Simulation summary

near-interface O vacancy with 2 N substituted for 2 O beside it, for amorphous La2O3 on amorphous SiO2, distance from interface 1 into the amorphous La2O3: 1.8 Å by TASK (remark: one site in one model; shallow levels aren't counted; involves a charge at which two N have bonded as N2 or its anion; the defect moves or rebonds away from this site; includes a wider rearrangement of the stack) → stable charge state at the VBM of amorphous La2O3 6 e, stable charge state with the Fermi level at the conduction band minimum of a-La2O3 -2 e